First-principles data

According to RPBE, bismuth substituted into the Σ9 (221)[1-10] symmetric tilt grain boundary of fcc copper (areal density of 1 Bi per 0.39 nm² of interface, extension normal to the interface at 0 K, in-plane cell vectors frozen, 80-site bicrystal, minimum width 5.1 Å, interfaces 12 Å apart, strain relative to the Bi-free bicrystal length, tensile stress positive) has a normal stress σ at a strain of 14.25% of 6.4 GPa and a normal stress σ at a strain of 15% of 6.5 GPa.